Within r²SCAN, AlCo2FeMn4 in P4/nmm is found to have a density of 6.84 g/cm³, a cohesive energy of 4.03 eV/atom and a states at Fermi level of 0.29 per eV per atom.
Within r²SCAN, CuHf4P4 in P-6m2 is found to have a density of 9.86 g/cm³, a cohesive energy of 5.95 eV/atom and a states at Fermi level of 0.31 per eV per atom.
Ga2ZnGeN4 in I-4 was studied in r2SCAN+rVV10, where its density equals 6.15 g/cm³, its energy above competing phases equals 18 meV/atom and its cohesive energy equals 4.41 eV/atom.
YLaS3 in Pnma was studied in r2SCAN+rVV10, where its density equals 4.64 g/cm³, its energy above competing phases equals -1 meV/atom and its cohesive energy equals 6.06 eV/atom.
Within GGA-PBE, FeCu3S4 in P3m1 is found to have a density of 4.49 g/cm³, an energy above competing phases of 73 meV/atom, a cohesive energy of 3.70 eV/atom and a states at Fermi level of 0.36 per eV per atom. In experiments on FeCu3S4 (idaite), the density is 4.2 g/cm³ (specific gravity).
Within r²SCAN, D03 SnCu3 is found to have a density of 9.13 g/cm³, an energy above competing phases of 89 meV/atom, a cohesive energy of 3.65 eV/atom and a states at Fermi level of 0.20 per eV per atom. Experimentally, SnCu3 (orthorhombic Cu3Ti type, Pmmn) has a density of 8.9 g/cm³.
Within r²SCAN, CaPtC2N2 in C2/m is found to have a density of 4.64 g/cm³ and a cohesive energy of 5.88 eV/atom.
RbYC2O6 in R-3m was studied in r²SCAN, where its density equals 3.32 g/cm³, its energy above competing phases equals 11 meV/atom and its cohesive energy equals 6.02 eV/atom.
Cd2Tb in P6/mmm was studied in r²SCAN, where its density equals 8.74 g/cm³, its energy above competing phases equals -36 meV/atom and its states at Fermi level equals 0.63 per eV per atom.
Within r²SCAN, Fe(OH)2F in Cm is found to have a density of 2.99 g/cm³ and a cohesive energy of 4.19 eV/atom.
Within r²SCAN, LiCrSe2 in P-3m1 is found to have a density of 4.88 g/cm³, an energy above competing phases of -61 meV/atom and a cohesive energy of 3.65 eV/atom.
Within r2SCAN+U, CoCa2O3 in Fddd is found to have a density of 4.22 g/cm³ and an energy above competing phases of 56 meV/atom.
Within r²SCAN, PtNaKC2 in P6_3mc is found to have a density of 4.42 g/cm³, an energy above competing phases of 85 meV/atom and a cohesive energy of 4.65 eV/atom.
Within r²SCAN, SnZn2Sr2N4 in R-3m is found to have a density of 6.40 g/cm³ and a cohesive energy of 3.63 eV/atom.
Within r²SCAN, Hg2SO4 in I-4m2 is found to have a density of 6.36 g/cm³, an energy above competing phases of 128 meV/atom and a cohesive energy of 3.10 eV/atom.
Cr2TeO5 in P2_1/m was studied in r2SCAN+U, where its density equals 5.18 g/cm³ and its energy above competing phases equals 115 meV/atom.
Ta3EuSe6 in P6_322 was studied in r²SCAN, where its density equals 8.02 g/cm³, its energy above competing phases equals -43 meV/atom, its cohesive energy equals 5.35 eV/atom and its states at Fermi level equals 0.53 per eV per atom.
NiCuF4 in I4_1md was studied in r²SCAN, where its density equals 4.97 g/cm³, its energy above competing phases equals 14 meV/atom and its cohesive energy equals 4.04 eV/atom.
Cu3Sr2 in R-3m was studied in r²SCAN, where its density equals 3.92 g/cm³, its energy above competing phases equals 119 meV/atom, its cohesive energy equals 3.01 eV/atom and its states at Fermi level equals 0.51 per eV per atom.
Within GGA-PBE, skutterudite CoAs3 in Im-3 is found to have a density of 6.68 g/cm³, an energy above competing phases of -62 meV/atom, a cohesive energy of 3.78 eV/atom and a states at Fermi level of 0.00 per eV per atom. Measurements on it find a density of 6.84 g/cm³ (cubic, 298 K).
Sn5Pb4Cs4 in I4mm was studied in GGA-PBE, where its density equals 5.13 g/cm³, its energy above competing phases equals 1 meV/atom and its cohesive energy equals 2.57 eV/atom.
Within GGA-PBE, HfYPO2 in P3m1 is found to have a density of 7.13 g/cm³, an energy above competing phases of 81 meV/atom and a cohesive energy of 6.73 eV/atom.
Ba2MgCd3Bi4 in P-4m2 was studied in r2SCAN+rVV10, where its density equals 7.63 g/cm³, its energy above competing phases equals 15 meV/atom, its cohesive energy equals 2.64 eV/atom and its states at Fermi level equals 0.037 per eV per atom.
Cr2CsS2F in P4/mmm was studied in r2SCAN+rVV10, where its density equals 4.20 g/cm³, its energy above competing phases equals 246 meV/atom, its cohesive energy equals 3.93 eV/atom and its states at Fermi level equals 0.61 per eV per atom.
Cs3Ni2F10 in Pmmm was studied in r2SCAN+U, where its density equals 3.47 g/cm³, its energy above competing phases equals 120 meV/atom and its states at Fermi level equals 0.05 per eV per atom.
Within r2SCAN+D4, ullmannite-type IrBiS is found to have a density of 12.29 g/cm³ and an energy above competing phases of -44 meV/atom. Experimentally, it has a density of 12.41 g/cm³ (pyrite type, 298 K, ordered, X-ray density).
VMoBr6 in P42/m was studied in r²SCAN, where its density equals 4.08 g/cm³, its energy above competing phases equals 14 meV/atom and its cohesive energy equals 3.25 eV/atom.
Mg2Ni3P in R-3m was studied in GGA-PBE, where its density equals 5.44 g/cm³, its energy above competing phases equals -41 meV/atom, its cohesive energy equals 3.95 eV/atom and its states at Fermi level equals 0.59 per eV per atom.
Th2AcP2 in I4/mmm was studied in r²SCAN, where its density equals 8.19 g/cm³, its cohesive energy equals 5.75 eV/atom and its states at Fermi level equals 0.578 per eV per atom.
Within optB86b-vdW, PdSi2S5 in Amm2 is found to have a density of 2.76 g/cm³.
Pb2Mg2Ba in P4/nmm was studied in r²SCAN, where its density equals 6.52 g/cm³, its energy above competing phases equals -37 meV/atom, its cohesive energy equals 2.73 eV/atom and its states at Fermi level equals 0.24 per eV per atom. In the lab, it shows a density of 6.5 g/cm³ (CaBe2Ge2 type, measured density).
CsBS2 in I4/mcm (nonmagnetic calculation) was studied in r²SCAN, where its density equals 2.57 g/cm³ and its cohesive energy equals 4.18 eV/atom.